Q: What does HSE12s give for a neutral N interstitial defect in Mg<sub>2</sub>AuAg (space group P4/mmm, no. 123) (supercell of 32 atoms)?
A: The DOS within ~0.4 eV of E<sub>F</sub> is 0.255 states/eV per atom.

Task: estimate the r²SCAN+SOC result for the neutral Ir vacancy in Ca<sub>3</sub>Ir<sub>2</sub>Ga (space group R-3c, no. 167) (supercell of 24 atoms).
Answer: DOS within ~0.4 eV of E<sub>F</sub> 0.520 states/eV per atom

Task: estimate the r²SCAN+SOC result for the (110) surface of Zr4Zn3Al (space group P4/mmm) (6.5 Å film) (remark: doubtful: it includes the strain energy of another functional's geometry).
Answer: surface energy γ 1.71 J/m2

Q: What does DFT-r2SCAN give for Sn substituting for Sb (site 3 of 3) in In3Ga2Sb5 (space group F222) (1 in 15)?
A: The cell parameter a is 6.348 Å, the b is 6.361 Å, the c is 32.28 Å, the average distance from the impurity site to the 4 nearest atoms is 2.776 Å and the volume change per atom is -0.070 %.

Task: estimate the TM result for β-Sr<sub>2</sub>SiO<sub>4</sub> (space group P2<sub>1</sub>/c, no. 14) (remark: doubtful: it includes the strain energy of another functional's geometry).
Answer: ΔH<sub>f</sub> -3.16 eV/atom
In experiments on Sr2SiO4 (P21/c), the formation enthalpy is -2329 kJ/mol (monoclinic).

Task: estimate the EAM (force field) result for Ni<sub>3</sub>AlAg<sub>2</sub>Cu<sub>9</sub> (space group Cm, no. 8).
Answer: volume per atom 12.9 Å³/atom

Task: estimate the HLE17 result for a neutral Cl-on-S antisite in ZrSHCl (space group R3m) (28-atom cell).
Answer: calculated widest band gap in the vicinity of the Fermi level 2.539 eV and calculated E<sub>LUMO</sub> − E<sub>HOMO</sub> 0.000 eV

Task: estimate the DFT-PBEsol result for a (11-20)-oriented surface of La<sub>2</sub>ZnCrO<sub>6</sub> (space group R-3, no. 148) (thickness t = 5.5 Å).
Answer: surface energy γ 0.87 J/m2

Task: estimate the PBEsol+DMFT result for W<sub>2</sub>CoPt<sub>5</sub> (space group Amm2, no. 38).
Answer: calculated band gap E<sub>g</sub> 0.00 eV

Q: What does DFT-HSE06 give for neutral Ba on the La site in BaLaAgS<sub>3</sub> (space group C2/m, no. 12) (relative to the pure elements, supercell of 36 atoms) (remark: doubtful: it includes the strain energy of another functional's geometry)?
A: The ΔE<sub>f</sub> is 2.70 eV.

Q: What does DFT-r2SCAN give for Mn on the Ir site (4-fold site) in La<sub>2</sub>Ir<sub>3</sub>CuP<sub>4</sub> (space group C222, no. 21) (1 out of 9)?
A: The DOS within ~0.4 eV of E<sub>F</sub> is 0.343 states/eV per atom, the spin polarization ratio near the Fermi energy is -2.25 %, the total spin magnetic moment of the cell is 4.15 μ_B and the largest on-site spin moment is 3.858 μ_B.

Q: What does r²SCAN+SOC give for Li<sub>2</sub>HgHF<sub>6</sub> (space group C2/m, no. 12) (remark: doubtful: it includes the strain energy of another functional's geometry)?
A: The ΔH<sub>f</sub> is -2.12 eV/atom.

Task: estimate the MGGAC result for a (100)-oriented surface of CaPtGeSi<sub>2</sub> (space group I4mm, no. 107) (thickness t = 6.4 Å).
Answer: vacuum work function 4.27 eV

Task: estimate the DFT-PBEsol result for Ti on the Zr site in Zr<sub>3</sub>Mo<sub>3</sub>N<sub>4</sub> (space group R32, no. 155) (1 out of 12).
Answer: substitution energy E<sub>sub</sub> -0.05 eV

Task: estimate the DFT-PBEsol result for a (100)-oriented surface of Sc<sub>2</sub>CuGa<sub>2</sub> (space group P4/mbm, no. 127) (thickness t = 9.7 Å).
Answer: vacuum work function 3.32 eV

Task: estimate the DFT-PBEsol result for CaMnF6 (space group P312).
Answer: largest on-site spin moment 2.481 μ_B

Task: estimate the PET-MAD-S 1.6 (machine-learned potential) result for As on the Ge site in WGe<sub>2</sub> (space group I4/mmm, no. 139) (1 out of 18).
Answer: substitution energy E<sub>sub</sub> 0.21 eV

Task: estimate the DFT-PBEsol result for a (001)-oriented surface of Ca<sub>3</sub>CrN<sub>3</sub> (space group Cmcm, no. 63) (thickness t = 7.5 Å).
Answer: CBM depth below vacuum 3.05 eV

Q: What does SevenNet-0 (machine-learned potential) give for LaCu<sub>2</sub>GaSn (space group P4/nmm, no. 129)?
A: The volume per atom is 20.1 Å³/atom.

Task: estimate the DFT-PBEsol result for a slab cut parallel to the (10-10) plane of BaSr<sub>2</sub>Au<sub>6</sub> (~7 Å slab cut parallel to {11-20} of the hexagonal parent structure, with Pt occupying the outermost Au sites).
Answer: DOS within ~0.2 eV of E<sub>F</sub> 0.759 states/eV per atom

Task: estimate the DFT-HSE06 result for H on the O site (site 2 of 3) in orthorhombic Ba<sub>2</sub>SiO<sub>4</sub> (space group Pnma, no. 62) (1 out of 16).
Answer: cell parameter a 7.521 Å, b 5.809 Å, c 10.47 Å, avg. dopant–NN distance 1.532 Å and volume change per atom 1.943 %

Q: What does PET-OMat-S (machine-learned potential) give for the (11-20) surface of La6Co2Pd (space group P-31m) (3.5 Å film)?
A: The surface energy γ is 0.82 J/m2.

Q: What does optB86b-vdW give for a neutral Tl interstitial in YTlGeBr6 (space group P312) (27-atom cell)?
A: The calculated widest band gap in the vicinity of the Fermi level is 2.748 eV.

Q: What does DFT-PBEsol give for a slab cut parallel to the (010) plane of IrGa<sub>2</sub>O<sub>6</sub> (ca. 10 Å thick, in the ordered crystal's own setting, outermost O sites occupied by Se)?
A: The vacuum work function is 5.47 eV.

Q: What does OFR2 give for Pd substituting for Ni in Mn4NiAuN2 (space group P-6m2) (1 in 4)?
A: The DOS within ~0.4 eV of E<sub>F</sub> is 0.597 states/eV per atom, the spin polarization ratio near the Fermi energy is -21.58 %, the total spin magnetic moment of the cell is 48.37 μ_B and the largest on-site spin moment is 3.177 μ_B.

Q: What does MACE-MPA-0 (machine-learned potential) give for Ti2Fe3Sb2 (space group R3m)?
A: The lowest q = 0 optical phonon frequency ν<sub>opt</sub> (minus sign if imaginary) is 110.2 1/cm.

Task: estimate the DFT-r2SCAN result for Ge on the Si site (next to 4 Hf, 2 Si and 3 Zr) in ordered Hf<sub>0.5</sub>Zr<sub>0.5</sub>Si (space group Amm2, no. 38) (1 out of 12).
Answer: cell parameter a 3.747 Å, b 3.739 Å, c 9.883 Å, average distance from the impurity site to the 9 nearest atoms 2.727 Å and volume change per atom 0.517 %

Task: estimate the DFT-HSE06 result for K2Cu2Si3C (space group I4mm).
Answer: electron effective mass m* 0.47 m_0

Q: What does DFT-r2SCAN give for Pd substituting for Pt in RuPtAl2 (space group P4/mmm) (1 in 8)?
A: The substitution energy E<sub>sub</sub> is 0.43 eV.

Q: What does DFT-r2SCAN give for a (100)-oriented surface of AgHg<sub>2</sub>AlS<sub>4</sub> (space group I-42m, no. 121) (thickness t = 11.5 Å)?
A: The surface energy γ is 0.39 J/m2.

Task: estimate the DFT-r2SCAN result for neutral Ag on the Al site in Ag<sub>2</sub>Zn<sub>5</sub>Al (space group I4/mmm, no. 139) (supercell of 32 atoms).
Answer: mean outward NN displacement Δr around the defect 0.023 Å and largest host-atom relaxation distance 0.061 Å

Task: estimate the DFT-PBEsol result for the (110) surface of TaRuO4 (space group I41md) (9.6 Å film).
Answer: total magnetic moment per atom 0.10 μB per atom